DFT results

Task: estimate the LAK with a full core hole on r2SCAN geometries result for an O atom (neighbours Ga at 1.90 Å (which has 5 O), In at 2.09 Å (6 O), In at 2.10 Å (5 O); 2.55 Å from the defect) at an O vacancy (charge +2; the missing O was bonded to 2 In and 1 Zn; nearest metals Zn at 2.1 Å, In at 2.2 Å, In at 2.4 Å, Ga at 3.1 Å and Ga at 3.4 Å) in amorphous InGaZnO₄ (remark: such values missed their lab check; a learned potential made the glass).
Answer: shift of the onset of the O K-edge absorption (relative to the same atom without the defect) -0.20 eV and shift of the centroid of the O K-edge absorption (relative to the same atom without the defect) -0.42 eV